Calculated properties

- α-cristobalite SiO2(101) with 4.9 single silanols per nm², band of the torsion of OH bonded to Si (one mode per cell) at the reacting site before the step Hf-O-H* + HfCl4 → Hf-O-HfCl3* + HCl (earlier: HfCl4 binds at O-H and loses Cl as HCl, then H2O replaces the grafted group's Cl with OH, releasing HCl (three times)), 1.6 nm² cell: rev-vdW-DF2 (remark: such values missed their lab check in r2SCAN+rVV10) ω_harm 799 cm⁻¹